[HSE06 on r2SCAN geometries] silicon carbide [F-43m, no. 216], interstitial Li at the C-core 90° Lomer dislocation, Burgers vector 1/2⟨110⟩, line along ⟨110⟩, glide plane (001), core structure: 5/7 ring, one defect per 12.3 Å of line (remark: not checked against measurements; the crystal between the cell's cores is strongly sheared): equilibrium charge state q at the dislocation core for E_F = E_VBM + E_g/2 = 1 e, most stable charge state in the bulk with the Fermi level at mid-gap = 1 e